DFT results

Q: What does rev-vdW-DF2 on r2SCAN+rVV10 geometries give for the reaction Si-O + H2O → Si-OH + H-O of one molecule with one Si-O bond in amorphous SiOₓ with x = 1.5 (modelled as Si44O66) (at one 1.63 Å bond picked as typical, with the attacked Si bonded to 4 O, and the leaving O to 2 Si at an angle of 156° to the bond) (remark: barely checked against measurements; the glass is a bond-switching model; probably about 0.2 eV too low, to judge by coupled cluster on molecules)?
A: The transition state energy E$_{TS}$ (referenced to the free gas and pristine glass) is 1.28 eV and the activation energy E$_a$ from the lowest-energy pre-reaction state at the bond is 1.64 eV.

Task: estimate the PW6B95-D3(BJ)//ωB97X-D3(BJ) result for the pre-reaction complex of the gas-phase ligand exchange SiH2I2 + AlCl3 → SiHClI2 + AlHCl2 (singlet spin state) (remark: not checked against measurements).
Answer: enthalpy at 298 K with respect to the infinitely separated reactants -50.3 kJ/mol

Task: estimate the HSE06 hybrid DFT result for zinc in an interstitial position (Zn$_\text{i}$) in cubic gallium arsenide (in the energetically most favorable arrangement on its migration route) (remark: the same calculation in r2SCAN missed its lab check).
Answer: isotropic elastic dipole in charge state +2 with the Fermi level at the VBM (positive for lattice expansion) 8.5 eV

Task: estimate the a collision-limit estimate on CCSD(T)//PBE0-D3(BJ) with Lindemann falloff result for the gas-phase reaction Ru(C2H5)Cp(CO)2 → Ru(C2H5)Cp(CO) + CO (remark: not checked against measurements; the bound may be far too high).
Answer: upper-limit log10 k (k in s⁻¹) at 300 °C with 100 Pa of N$_2$ as bath gas 5.0

Task: estimate the optB88-vdW//rev-vdW-DF2 result for the elementary step WO$_2$F$_2$* + * → WO$_2$F* + F* on W(110) (remark: the same calculation in rev-vdW-DF2 missed its lab check).
Answer: forward activation barrier from the adsorbed reactant 0.75 eV and saddle-point energy with respect to the gaseous reactant -2.95 eV

Task: estimate the r2SCAN + Landauer transport result for the B20 CoSi(001) / 7.8 F atoms per nm² / B20 CoSi(001) junction (listed from the bottom up, close-packed rows parallel) (remark: this method missed its lab check on sharp joins of pure metals; an idealized interface; sensitive to the cell, as the crystal has few channels).
Answer: area-normalized resistance 116 fΩ m², electron reflection coefficient R (mean) 88.4 % and ballistic Landauer conductance per unit area 0.007617 ×10¹⁵ S/m²

Task: estimate the r2SCAN ΔSCF on r2SCAN+rVV10 geometries result for a C atom (in C2H3O2; bonded to 3 H and C) of reacted acetic acid (split into C2H3O2 (on La) and H (on O)) on clean (0001) surface of hexagonal La$_2$O$_3$ (at a coverage of 0.83/nm²) (remark: not checked against measurements; other products may be lower; a little less sure, as it converged slowly).
Answer: C 1s XPS chemical shift referenced to the C atom bonded to C and 3 H in the free AcOH molecule -1.42 eV and relaxation contribution to the C 1s chemical shift, referenced to carbon bonded to 3 H and one C in the free AcOH molecule -1.30 eV

Q: What does r2SCAN+rVV10 with PBEsol's Born charges and ε∞ give for the 8-formula-unit SrHfO$_3$ perovskite supercell with 1 Y substituted for Hf and 1 F for O (lowest-energy configuration found, zero stress, space group P1, pseudocubic axes a ≤ b ≤ c, single-domain response at 0 K and constant strain) (remark: this method missed its lab check)?
A: The smallest eigenvalue of the static dielectric tensor is 23.9, the intermediate principal static relative permittivity is 25.7 and the static relative permittivity ε$_r$ (maximum principal value) is 30.4.

Task: estimate the optB88-vdW//rev-vdW-DF2 result for cyclo[CCCH$_2$CH$_2$CCCH$_2$CH]* + O* → cyclo[CCCH$_2$CHCCCHCH$_2$]* + OH* on Rh(211) (remark: the same calculation in rev-vdW-DF2 missed its lab check).
Answer: transition-state energy relative to the separately adsorbed reactants 1.44 eV

Task: estimate the ωB97X-D3(BJ) result for gaseous CHFClBr (name: bromochlorofluoromethane).
Answer: net atomic charge of carbon in the Hirshfeld scheme 0.06 e, net atomic charge of hydrogen in the Hirshfeld scheme 0.07 e, net atomic charge of fluorine in the Hirshfeld scheme -0.08 e, net atomic charge of chlorine in the Hirshfeld scheme -0.03 e and net atomic charge of bromine in the Hirshfeld scheme -0.02 e

Q: What does transition-state theory on HSE06-D3(BJ)//r2SCAN+rVV10 give for the reaction O-[C4H12NSi]* + Ru(EtCp)2 → O-Ru(EtCp)* + [C4H12NSi]EtCp (Ru(EtCp)2 = bis(ethylcyclopentadienyl)ruthenium) at a full inhibitor layer of bis(dimethylamino)dimethylsilane (bound by SiMe2(NMe2)2 + H* → SiC4H12N* + C2H7N; 1.8 per nm²), less one molecule per cell, on amorphous Al$_2$O$_3$ with 7.2 OH/nm² (cell footprint 1.11 nm², gas pressure set to 10 Pa) (remark: not checked against measurements; a higher saddle may lie on the way; from a constrained structure, not a true saddle; one patch of a glass that a learned potential made; the slab has a lower form; with estimated vibrations)?
A: The log10 of the forward rate constant from the adsorbed state (s⁻¹) at 250 °C is -31.1.

Task: estimate the r2SCAN meta-GGA result for an In atom (bonded to 6 O; 2.73 Å from the defect) at interstitial H (charge +1; as a hydroxyl; nearest metals In at 2.6 Å, In at 2.7 Å, Zn at 2.9 Å, In at 2.9 Å and In at 3.1 Å) in a-InGaZnO (In:Ga:Zn = 3:1:1) (remark: not checked against measurements; a learned potential made the glass; without the cell's charged background, about 0.2 eV higher per unit of positive charge; with the core hole its sign may differ).
Answer: In 1s binding energy shift without final-state effects, relative to the In average in the defect-free film 0.11 eV and initial-state ΔBE(In 1s) vs. the same atom without the defect -0.06 eV